Computed values

Q: What does rev-vdW-DF2 give for free-standing 2H-MoTe2 monolayer with an adsorbed Li atom (remark: a carrier spreads over the cell; not checked against measurements)?
A: The zero-charge defect formation energy, bcc lithium metal reservoir is 0.15 eV.

Task: estimate the r2SCAN on HSE06 geometries result for interstitial Si in β-Si3N4 (P63/m) (charge +1, spin 1/2, about S6 symmetry, nucleus: N with 3 Si at 1.73 to 1.74 Å, 3.25 Å from the atom with the most spin, mean of 6 alike) (remark: in a test radical the isotropic part was over 25% off the all-electron value).
Answer: isotropic part of the nitrogen-14 hyperfine tensor 2.93 MHz and ¹⁴N dipolar HFCC A_dip (A∥ = A_iso + 2A_dip) 0.83 MHz

Task: estimate the r2SCAN-D4//ωB97X-D3(BJ) result for the gas-phase EI fragmentation ReBr3 + e⁻ → [ReBr2]⁺ + Br + 2e⁻ (remark: not checked against measurements).
Answer: reaction threshold energy from thermochemistry at 0 K 11.43 eV

Q: What does r2SCAN+rVV10 give for a substrate-free Hf0.5Zr0.5O2 film 7 cation layers thick, cut parallel to the (001) plane of the monoclinic P21/c crystal (alternating Hf/Zr atomic layers, clean surfaces) (remark: not checked against measurements)?
A: The ⟨d_M–O⟩ for μ_2-O at the lower-E_vac surface is 2.03 Å, the mean Bader (AIM) charge per O atom bonded to 2 cations at the face whose vacuum level lies lower is -1.28 e, the ⟨d_M–O⟩ for μ_3-O at the lower-E_vac surface is 2.05 Å, the mean Bader (AIM) charge per O atom bonded to 3 cations at the face whose vacuum level lies lower is -1.28 e, the ⟨d_M–O⟩ for μ_4-O at the lower-E_vac surface is 2.25 Å and the mean Bader (AIM) charge per O atom bonded to 4 cations at the face whose vacuum level lies lower is -1.37 e.

Task: estimate the rev-vdW-DF2 result for Pt in place of one Si atom 2.5 Å below the Si-terminated tetragonal MoSi2(112) surface.
Answer: Δz of Pt from the topmost clean-surface atoms (positive outward) -2.24 Å, off-site displacement of Pt 0.30 Å, Pt–Si nearest-neighbour distance 2.44 Å, Pt–Mo nearest-neighbour distance 2.64 Å, q_Bader(Pt) -1.18 e and largest shift in a host atom's position 0.36 Å

Task: estimate the DFT-r2SCAN result for an O atom (bonded to 1 Ga and 2 Zn; 3.01 Å from the defect) at an O vacancy (charge +2; the missing O was bonded to 1 Ga and 2 Zn; nearest metals Zn at 2.2 Å, Zn at 2.4 Å, Ga at 2.5 Å, Ga at 2.7 Å and Ga at 2.7 Å) in amorphous InGaZnO4 (cooled at 270 K/ps) (remark: not checked against measurements; a learned potential made the glass; includes a lasting rearrangement of the glass; without the cell's charged background, about 0.2 eV higher per unit of positive charge; with the core hole its sign may differ).
Answer: O 1s binding energy shift without final-state effects, relative to the O average in the defect-free film -0.28 eV and initial-state O 1s core-level shift (CLS) from the same atom's binding energy in the pristine structure 0.45 eV

Q: What does r2SCAN+rVV10 give for rhodium cluster (n = 5) on a monolayer MoSe2 support (lowest-energy isomer identified, without surface reaction) (remark: this method missed its lab check)?
A: The per-atom dissociation energy of the supported cluster into isolated adatoms is 0.82 eV, the detachment energy of one atom to an isolated adatom is 1.17 eV, the formation energy per atom relative to the bulk metal is 2.28 eV and the E_b = (E_slab + n E_atom − E_cluster/slab)/n is 3.51 eV.

Task: estimate the r2SCAN+rVV10//rev-vdW-DF2 result for the reaction Al(C2H5)2(hfac)* → Al(C2H5)(hfac)* + C2H5* on Al-terminated θ-CuAl2(001) (hfac: hexafluoroacetylacetonate) (remark: the same calculation in rev-vdW-DF2 missed its lab check; the barrier may be too low, as DFT didn't follow the whole path).
Answer: activation energy (E_a) relative to the adsorbed reactant state 0.48 eV and transition-state energy referenced to the vapor-phase reactant -2.18 eV

Task: estimate the PBEsol ΔSCF on r2SCAN+rVV10 geometries result for a C atom (bonded to H and 2 C) of intact adsorbed acetylacetone (enol) on bare monoclinic HfO2(001) (coverage 0.95 per nm²) (remark: its lab check passed, but had no case like this; the surface is metastable, as it has a lower form; at best metastable, as a reacted form is lower; a bond of the surface opens).
Answer: E_B(C 1s) (adsorbate-free surface E_vac = 0, calibrated to one experimental line) 289.53 eV

Q: What does rev-vdW-DF2 give for Si_Ti in γ-TiAl(110) (Al termination, site depth 4.2 Å) (Miller indices refer to the four-atom cell)?
A: The Δz of Si from the topmost clean-surface atoms (positive outward) is -4.18 Å, the off-site displacement of Si is 0.02 Å, the Si–Ti nearest-neighbour distance is 2.60 Å, the Si–Al nearest-neighbour distance is 2.85 Å, the q_Bader(Si) is -1.35 e and the largest shift in a host atom's position is 0.24 Å.

Task: estimate the DFT-r2SCAN result for polar orthorhombic (Pca21) Hf0.5Zr0.5O2 with Si on 6.25% of the cation sites ((001) film, in-plane biaxial strain -2%, a single quasi-random Hf15Zr15Si2O64 configuration) (remark: not checked against measurements).
Answer: computed E_gap (counting any defect levels) 4.41 eV

Q: What does CCSD(T)//ωB97X-D3(BJ) give for gaseous COF2 (name: carbonyl fluoride) (remark: not checked against measurements)?
A: The electron affinity E(optimized neutral) − E(optimized anion) is -0.01 eV and the anion VDE is 1.90 eV.

Task: estimate the transition-state theory on rev-vdW-DF2//r2SCAN+rVV10 result for the reaction Ru(C6H6)(chd) → C12H13Ru* + H* (by C-H scission; Ru(C6H6)(chd) = (benzene)(1,3-cyclohexadiene)ruthenium) at a full inhibitor layer of aniline (bound by aniline → C6H6N* + ½ H2; 1.9 per nm²) on clean Ru(0001) (1.57 nm² slab cell, gas phase at 10 Pa) (remark: not checked against measurements; a spectator ligand has slipped on or left its metal; an unconfirmed saddle; assumes that the H is carried off; the top may be a constrained point on the way into the layer; with estimated vibrations).
Answer: log₁₀ of the net reaction rate per surface site (s⁻¹) at 150 °C, side reactions ignored -1.1, log₁₀ of the net reaction rate per surface site (s⁻¹) at 250 °C, side reactions ignored -1.1 and log₁₀ of the net reaction rate per surface site (s⁻¹) at 350 °C, side reactions ignored -1.1

Q: What does r2SCAN-D4//rev-vdW-DF2 give for the sublimation 1/2 Hf2(C5H12N3)6Cl2(s) → HfC15ClH36N9(g) (C5H12N3 has SMILES CN(C)C(=[N-])N(C)C) (molecular crystal, space group P-1, 1 formula unit per primitive cell) (remark: the same calculation in rev-vdW-DF2 missed its lab check on differences between like compounds)?
A: The vibrationless sublimation energy Δ_subE at 0 K is 190.9 kJ/mol and the ΔH_sub(298 K) estimated as ΔE_static − 2RT is 185.9 kJ/mol.

Task: estimate the HSE06 on r2SCAN+rVV10 geometries result for planar-constrained hexagonal h-Al0.75Sc0.25N doped with Hf on 12.5% of cation sites and charge-balanced by 4.17% cation vacancies (zero external stress, random alloy modelled by one Al28Sc12Hf6N48 SQS) (remark: this method missed its lab check).
Answer: computed E_gap (counting any defect levels) 2.91 eV

Q: What does DFT-r2SCAN give for epsilon1-Cu3Ge (Pmmn) (with the a axis shorter than b) (remark: not checked against measurements)?
A: The ballistic conductance per unit area across the (111) plane is 0.795 ×10¹⁵ S/m² and the average Sharvin conductance per unit area over all plane orientations is 0.788 ×10¹⁵ S/m².

Task: estimate the RPBE result for a near-interface Si dangling bond backed by three Si, HfSiO4 on Si(001) (0.6 Å into the Si from interface 1, the upper (001) face of Si against HfSiO4, total charge 0, reaction: Si• + H2O → Si-OH + H) (remark: one path at one site in one model; the released atom ends up bonded, not free; an end point may not be fully relaxed; more than one step, with one saddle converged; not checked against measurements).
Answer: energy of the transition state with respect to the neutral dangling bond plus free H2O 1.03 eV

Task: estimate the RPBE ΔSCF on r2SCAN+rVV10 geometries result for a surface Rh atom (bonded to H and 9 Rh, and to Si of the adsorbate; 0.1 Å above the adsorbate-free surface's top heavy atom) beside intact adsorbed SiH(NMe2)3 on clean Rh(111) (coverage = 1.01/nm2) (remark: its lab check passed, but had no case like this; partly dissociated, with a bond stretched by over 18%; at best metastable, as a reacted form is lower).
Answer: Fermi-referenced Rh 3d5/2 XPS binding energy calibrated to a single measured peak 307.16 eV and ΔE_B(Rh 3d5/2) relative to the substrate line -0.06 eV

Q: What does scalar-relativistic LDA give for an isolated pair of neutral Br and Ag atoms (lowest electronic state found, head-on collision, by centre-of-mass energy) (remark: not checked against measurements)?
A: The turning-point distance for a collision energy of 1000 eV is 0.654 Å and the turning-point distance for a collision energy of 3000 eV is 0.4664 Å.

Task: estimate the DFT-r2SCAN result for substitutional Sn on the As sublattice at an anti-phase boundary on (110) in cubic indium(III) arsenide (No. 216) (after a lateral shift from the ideal structure, charge state -1).
Answer: Q_Bader(Sn), site nearest the fault plane -0.01 e, d_NN(Sn), site closest to fault plane 2.62 Å, Q_Bader(Sn), far from the fault -0.29 e and shortest bond length of Sn in the bulk-like region away from the fault 2.721 Å

Q: What does B2GP-PLYP-D3(BJ)//ωB97X-D3(BJ) give for gaseous SnBrI2 (name: bromodiiodotin) (remark: not checked against measurements; probably a little low, as the bonds to iodine come out too short)?
A: The vertical first electron affinity is 3.18 eV and the anion VDE is 4.12 eV.

Q: What does DFT-HSE06 give for polar orthorhombic (Pca21) ZrO2 with Y on 6.25% of the cation sites, Ti on 3.12% of the cation sites and compensating vacancies on 1.56% of the O sites (stress-free, one quasi-random Zr29Y2TiO63 cell) (remark: not checked against measurements)?
A: The unit-cell dimension a is 5.271 Å, the cell parameter b is 5.079 Å and the c-axis lattice parameter is 5.106 Å.

Task: estimate the r2SCAN ΔSCF result for barium substituting for zirconium in baddeleyite (zirconium oxide) (charge -2, atom: Zr with 7 O at 1.94 to 2.28 Å, 4.0 Å from the defect) (remark: such values missed their lab check, which had only other elements; HSE06 may give another structure).
Answer: Zr 3d binding energy shift with respect to the pristine bulk -0.55 eV, Zr 3d BE shift due to initial-state effects, relative to the perfect lattice -0.54 eV and ΔE_B(Zr 3d) due to final-state effects (vs. the pristine host) -0.01 eV

Task: estimate the DFT-PBEsol result for the (110) 180° domain wall in tetragonal PbTiO3 (-1% in-plane biaxial strain, polar axis out of plane) (remark: not checked against measurements).
Answer: domain wall formation energy per unit area 235.2 mJ/m², domain-wall migration barrier per unit area 284.0 mJ/m² and polarisation change across the domain wall 224.8 μC cm⁻²

Q: What does DFT-r2SCAN give for bcc Mo(111) slab with one N adsorbate atom per surface supercell (slab supercell with a 155 Å² surface area per side) (remark: not checked against measurements)?
A: The k∥-conserving fraction of electron reflection is 0.75 and the proportion of electrons scattered into another band on reflection is 0.46.

Q: What does PBE0-D3(BJ) give for gaseous TiF4?
A: The Ti-F bond length (central atom to ligand) is 1.741 Å, the intrinsic atomic orbital (IAO) charge of the central Ti atom is 1.79 e and the q(Ti) of the central atom from Bader analysis is 2.48 e.

Q: What does r2SCAN with a full core hole give for an O atom (of a hydroxyl; neighbours Ga at 1.91 Å (which has 4 O), Zn at 2.00 Å (4 O); H at 0.968 Å; 0.97 Å from the defect) at interstitial H (charge +1; as a hydroxyl; nearest metals Ga at 2.4 Å, Zn at 2.5 Å, Ga at 3.2 Å, In at 3.3 Å and In at 3.6 Å) in amorphous In-Ga-Zn oxide (In:Ga:Zn = 1:1:2) (remark: such values missed their lab check; a learned potential made the glass)?
A: The E_onset(with defect) − E_onset(without defect) for the same atom's O K-edge absorption is 2.08 eV and the O K-edge absorption centroid shift relative to the same atom without the defect is 0.93 eV.

Q: What does r2SCAN ΔSCF on r2SCAN+rVV10 geometries give for a surface Ir atom (bonded to 9 Ir, and to Cl of the adsorbate; level with the adsorbate-free surface's top heavy atom; one of 4 alike) beside the adsorbed product of the step TaCl5 → TaCl4* + Cl* on clean Ir(111) (coverage = 0.98/nm2) (remark: its lab check passed, but had no case like this; the product may have lower forms)?
A: The Fermi-referenced Ir 4f7/2 XPS binding energy calibrated to a single measured peak is 60.43 eV, the ΔE_B(Ir 4f7/2) relative to the substrate line is -0.38 eV, the ΔBE_initial(Ir 4f7/2) vs. substrate peak is -0.37 eV and the Ir 4f7/2 core-level shift from the substrate line (final-state part only) is -0.01 eV.

Q: What does r2SCAN on HSE06 geometries give for an oxygen–germanium divacancy (V_{O}–V_{Ge}) in rutile germanium oxide (No. 136) (charge -1, spin 1/2, about Cs symmetry, nucleus: Ge with 6 O at 1.74 to 1.96 Å, 1.91 Å from the atom with the most spin)?
A: The ⁷³Ge quadrupolar coupling constant is 32.6 MHz and the site spin magnetisation (Voronoi-cell integration) is -0.009 electrons.

Q: What does rev-vdW-DF2 give for SiN(C(CH3)(NCH3))(CH3) adsorbed on Ru/Si-terminated CsCl-type RuSi(110) (remark: this method missed its lab check)?
A: The E_f (vs. CH4(g), NH3(g), SiH4(g), H2(g)) is 2.95 eV.

Task: estimate the r2SCAN+rVV10//rev-vdW-DF2 result for the reaction Al(CH3)F* → AlF* + CH3* on Al/Ni-terminated NiAl(110) (remark: the same calculation in rev-vdW-DF2 missed its lab check).
Answer: activation energy (E_a) relative to the adsorbed reactant state 0.92 eV

Task: estimate the rev-vdW-DF2//r2SCAN+rVV10 result for the etch step (*O)2SiF2 + H2S(g) → (*O)SiF2(SH) + *OH (H2S breaking the Si-O back bond; once the site has reacted with 1 HF) on amorphous SiO2 surface bearing 4.1 OH per square nanometer (at the silicon atom that originally has 1.57 and 1.58 Å Si-F bonds and 1.60 and 1.61 Å Si-O bonds, losing the 1.61 Å bond, 1.45 nm² per cell) (remark: r2SCAN+rVV10 missed its lab check on barriers; one patch of a glass that a learned potential made; one site of one small amorphous model; the surface is metastable, as it has a lower form).
Answer: energy barrier from the adsorbed reactants to the transition state 1.58 eV, transition-state energy relative to the separated reactants 1.19 eV and reverse barrier 0.96 eV